Compound  Space group  Case  Method  E_f [eV/atom]  experiment
KNaSr₃Ir₈Si₈  No. 107  -  r2SCAN+rVV10  -0.8  -
TlAg₁₆Ga₇B₈O₃₂  No. 1  -  r2SCANh  -1.4  -
Li₂MgCdTe₂Br₂  No. 26  -  r²SCAN  -1.2  -
Fe₅Te₄  No. 99  -  r²SCAN  -0.1  -
Ag₁₅CuTa₁₅NbO₄₈  No. 1  -  r2SCANh  -2.2  -
Ti₃W₂Si₃O  No. 193  -  r²SCAN  -1.1  -
cadmium tin diphosphide chalcopyrite  -  -  r2SCAN+rVV10  -0.2  formation enthalpy -89.8 kJ/mol
Y₃Nb₂CTe₃  No. 123  -  r2SCAN+rVV10  -0.9  -
PtS  P42/mmc  -  r2SCAN+rVV10  -0.5  formation enthalpy -0.428 eV/atom (298 K)
Zr₂Bi₂N  No. 164  -  r²SCAN  -0.9  -
Mn₃CoN  No. 221  -  r²SCAN  -0.3  -
Ti13Re3Pt16N6  Pm-3m  no spin  r²SCAN  -1.1  -
Sr₃CdSn₁₂O₁₆  No. 143  -  HSE  -1.5  -
TaSi4N7  F-43m  -  HSE  -1.0  -
Ni3SbAs  P-6m2  -  r²SCAN  -0.2  -
Cs₄HfSeS₃  No. 218  -  r2SCAN+rVV10  -1.6  -
Li₂Sr₃B₂₆  No. 65  -  r²SCAN  -0.4  -
TiNb₂O₆  No. 136  -  r2SCAN+U  -3.0  -
Mn₃PtO₄(OH)₈  No. 2  -  r2SCAN+rVV10  -1.3  -
Mg₆Zn₇SnTe₇Se₇  No. 146  -  HSEsol  -0.9  -
FeCoSn  No. 11  -  r²SCAN  0.1  -
Li₂SiO₃ (dilithium metasilicate)  No. 36  -  HSE  -2.6  formation enthalpy -1648.1 kJ/mol (298 K)
Co₃NiSi₄  No. 1  -  r²SCAN  -0.4  -
SnTa₂O₆  No. 2  -  r²SCAN  -2.6  -